Within r²SCAN, AlBP2 [R3m, #160] (under uniaxial strain of +1% in the [0001] direction) (remark: without LO-TO splitting) is found to have a top optical phonon of 700 cm⁻¹.